When a Zr-on-B substitution (Zr_B) in h-BN in P6_3/mmc, No. 194 is calculated with r²SCAN+rVV10, the distance between Zr and its nearest neighbor N in the +1 charge state is 1.96 angstrom, the off-centre displacement of the Zr atom at charge +1 is 1.07 angstrom, the distance between Zr and its nearest neighbor N in the 0 charge state is 2.00 angstrom, the off-centre displacement of the Zr atom at charge 0 is 1.19 angstrom, the distance between Zr and its nearest neighbor N in the -1 charge state is 2.04 angstrom and the off-centre displacement of the Zr atom at charge -1 is 1.24 angstrom.